Calculated properties

[r²SCAN] HfZrC (space group C2/m): formation energy per atom = -0.7 eV atom⁻¹
[r2SCAN0] Na₁₄Ho₁₃F₅₃ (space group P1) (remark: 4f moments left out): magnetic moment = 0.0 μ_B/atom